Calculated properties

| crystal | symmetry | system | method | remark | net magnetic moment [μB per atom] |
|---|---|---|---|---|---|
| Co2 Ni2 Pd1 Pt5 | No. 10 | +1% strain applied along the [100] axis | r2SCAN | - | 0.8 |
| C2 Cr1 N2 Nb3 | No. 156 | in the ferromagnetic phase | r2SCAN | - | 0.3 |
| F6 Mn2 Pb1 | No. 162 | AFM, alternating (0001) planes | PBEsol0 | - | 0.0 |
| RaCrS2 | P4/nmm | +3% biaxial strain in the (001) plane | HISS | - | 1.0 |
| Ga5 Ni1 U1 | No. 123 | - | PBEsol | not the ground state; doubtful | 0.1 |
| MnFeGe2 | P4/mmm | -2.25% biaxial strain in the (100) plane, other dimensions held | N12 | - | 0.1 |
| Co4 Sn1 | No. 166 | - | r2SCAN | - | 1.5 |
| PtNi2 | P-3m1 | - | r2SCAN | - | 0.6 |